{"formula": "BaCoF4", "sg": "Cmc21", "case": "+1% (001) biaxial strain, out-of-plane dimension fixed", "xc": "LDA", "magnetic moment [μB per atom]": 0.50}
{"formula": "SSe3W2", "case": "free-standing 2D crystal", "xc": "GGA-PBE", "lowest optical phonon at the zone centre (negative if imaginary) [cm⁻¹]": 101.9}